Calculated properties

Task: estimate the DLPNO-CCSD(T)/CBS//B3LYP-D4 plus ωB97M-V/SMD solvation result for Si(OH)2F–OSiH3 + H2O (aqueous Si–O cleavage, SiO2 cluster model) (microsolvated by 3 additional waters, in pure water, associative channel) (remark: this method missed its lab check; the change with temperature is unreliable).
Answer: log10 of the Eyring rate constant per bond (s⁻¹) in pure water at 80 °C 2.3 and log10 of the Eyring rate constant per bond (s⁻¹) in pure water at 160 °C 2.5

Q: What does LC-ωPBE-D3(BJ)/SMD//B3LYP-D4 give for the aqueous cleavage of the Si-O bond of Si(OSi(OH)3)(OH)2-OSi(OH)3 (a cluster model of SiO2) by HF (extra explicit waters: 3, etchant: 1 M, mechanism: associative) (remark: this method missed its lab check; the change with temperature is unreliable)?
A: The log10(k_Eyring/s⁻¹) per bond at 80 °C with 1 mol/L etchant is 3.1.

Q: What does PBE0-D3(BJ)/SMD//B3LYP-D4 give for the aqueous cleavage of the Zr-O bond of Zr(OH)3-OZr(OH)3 (a cluster model of ZrO2) by HF with H3O⁺ (3 further explicit waters, etchant at 1 mol/L, its parts already together, a path on which the metal first binds the new group) (remark: this method missed its lab check; the change with temperature is unreliable; the metal has fewer neighbors than in many solids, so may react far more easily than its film; the metal may hold too few waters; ωB97M-V's barriers on metals are below measured ones; forms with a further bridge, which can be much lower, were left out)?
A: The log₁₀(k_TST/s⁻¹) per bond (80 °C, [preassociated etchant] = 1 M) is 6.6.

Task: estimate the PBE0-D3(BJ)/SMD//B3LYP-D4 result for Ge(GeH3)2(OH)–SiH3 + H2O (aqueous Ge–Si cleavage, SiGe cluster model) (3 additional explicit water molecules, pure water, direct pathway without an adduct) (remark: this method missed its lab check; the change with temperature is unreliable; ωB97M-V's barriers for Ge and SiGe are far above those from measured etch rates).
Answer: log10 of the Eyring rate constant per bond (s⁻¹) in pure water at 80 °C -12.4 and log10 of the Eyring rate constant per bond (s⁻¹) in pure water at 160 °C -9.3

Q: What does ωB97M-V/C-PCM//B3LYP-D4 give for the reaction in which Br2 in water oxidizes the indium–antimony bond of the InSb model cluster InCl2(H2O)-SbH2 (3 additional explicit water molecules, 1 M etchant, single-step oxidation) (remark: this method missed its lab check; the change with temperature is unreliable; rough, as its top isn't a saddle; B3LYP-D4 and ωB97M-V disagree, so the saddle may be misplaced; the metal has fewer neighbors than in many solids, so may react far more easily than its film; the metal may hold too few waters; ωB97M-V's barriers on metals are below measured ones)?
A: The log10(k_Eyring/s⁻¹) per bond at 80 °C with 1 mol/L etchant is 3.0.

Task: estimate the PBE0-D3(BJ)/SMD//B3LYP-D4 result for HF-mediated Si–Ge bond scission in the SiGe model cluster SiH(SiH3)2-GeH3 in water (extra explicit waters: 3, etchant: 1 M, mechanism: associative) (remark: this method missed its lab check; the change with temperature is unreliable; ωB97M-V's barriers for Ge and SiGe are far above those from measured etch rates).
Answer: log10(k_Eyring/s⁻¹) per bond at 80 °C with 1 mol/L etchant -5.0

Task: estimate the LC-ωPBE-D3(BJ)/SMD//B3LYP-D4 result for the aqueous cleavage of the Ge-H bond of GeH2(GeH3)-H (a cluster model of germanium) by OH⁻ (3 further explicit waters, etchant at 1 mol/L, direct path with no adduct) (remark: this method missed its lab check; the change with temperature is unreliable; rough, as its top isn't a saddle; ωB97M-V's barriers for Ge and SiGe are far above those from measured etch rates).
Answer: log10(k_Eyring/s⁻¹) per bond at 80 °C with 1 mol/L etchant -8.1

Task: estimate the DLPNO-CCSD(T)/CBS//B3LYP-D4 plus ωB97M-V/SMD solvation result for the aqueous cleavage of the Si-Si bond of SiHF2-SiH3 (a cluster model of silicon) by F⁻ (3 further explicit waters, etchant at 1 mol/L, associative path) (remark: this method missed its lab check; the change with temperature is unreliable).
Answer: log10(k_Eyring/s⁻¹) per bond at 80 °C with 1 mol/L etchant 1.5

Task: estimate the LC-ωPBE-D3(BJ)/SMD//B3LYP-D4 result for Ge–Ge bond scission in GeH2(GeH3)-GeH3 (Ge cluster model) by aqueous HF2⁻ in the presence of NH4⁺ (3 additional explicit water molecules, 1 M preassociated etchant, direct pathway without adduct formation) (remark: this method missed its lab check; the change with temperature is unreliable; ωB97M-V's barriers for Ge and SiGe are far above those from measured etch rates).
Answer: log₁₀(k_TST/s⁻¹) per bond (80 °C, [preassociated etchant] = 1 M) -13.3

Q: What does ωB97M-V/C-PCM//B3LYP-D4 give for the aqueous Si(OH)3-OSi(OH)3 + H2O2 reaction (Si–O cleaved, etchant O–O bond preserved, SiO2 cluster model) (extra explicit waters: 3, etchant: 1 M, mechanism: associative) (remark: this method missed its lab check; the change with temperature is unreliable)?
A: The log10(k_Eyring/s⁻¹) per bond at 80 °C with 1 mol/L etchant is -0.4.

Q: What does PBE0-D3(BJ)/SMD//B3LYP-D4 give for Si–Ge bond cleavage in SiH2(GeH3)-GeH3 (a cluster model of SiGe) by aqueous F⁻ in the presence of NH4⁺ (3 additional explicit water molecules, 1 M preassociated etchant, direct pathway without adduct formation) (remark: this method missed its lab check; the change with temperature is unreliable; rough, as its top isn't a saddle; a lower path may exist; ωB97M-V's barriers for Ge and SiGe are far above those from measured etch rates)?
A: The log₁₀(k_TST/s⁻¹) per bond (80 °C, [preassociated etchant] = 1 M) is -4.0.

Q: What does LC-ωPBE-D3(BJ)/SMD//B3LYP-D4 give for HF-induced scission of the Si–O linkage of Si(OH)3-OH in the aqueous phase (no further explicit waters, etchant at 1 mol/L, associative path) (remark: this method missed its lab check; the change with temperature is unreliable)?
A: The log10(k_Eyring/s⁻¹) per bond at 80 °C with 1 mol/L etchant is -2.3.